Computed values

With r²SCAN+rVV10 shifted to the HSE06 gap, we obtain for triclinic C$_{13}$H$_8$Br$_2$INO in P$\bar{1}$ a V-number of 4.6. With r²SCAN+SOC, we obtain for orthorhombic ZrFe$_4$Si$_2$ in Pnnm a magnetocrystalline anisotropy constant of 0.52 MJ/m³, a magnetocrystalline energy of 0.077 meV per magnetic atom, an anisotropy field B$_a$ of 1.1 T, a κ (magnetic hardness) of 0.70 and an upper limit of the energy product of 263 kJ/m³. Calculations on rhombohedral Sc$_4$IrPd$_2$ in R$\bar{3}$m with DFT-r2SCAN yield a V$_{zz}$ at the Ir nucleus of 2.10 ×10²¹ V/m², a (V$_{xx}$ − V$_{yy}$)/V$_{zz}$ at the Ir site of 0.00, an Ir NQCC (absolute value) of 41.4 MHz and a highest nuclear quadrupole resonance frequency of iridium of 20.7 MHz. With DFT-r2SCAN, we obtain for Hf4Ir2In5 in P2/m a V$_{zz}$ at the Ir nucleus of 30.4 ×10²¹ V/m², a (V$_{xx}$ − V$_{yy}$)/V$_{zz}$ at the Ir site of 0.62, an Ir NQCC (absolute value) of 599 MHz and a highest nuclear quadrupole resonance frequency of iridium of 318 MHz.